{"formula": "TaMoN2Br2", "sg": "P-6m2, #187", "xc": "DFT (PBE)", "remark": "doubtful: it includes the strain energy of another functional's geometry", "energy of formation [eV/atom]": 0.04}
{"formula": "Ti2VTa2C5", "sg": "R-3m, #166", "xc": "MS2", "remark": "doubtful: it includes the strain energy of another functional's geometry", "energy of formation [eV/atom]": -0.69}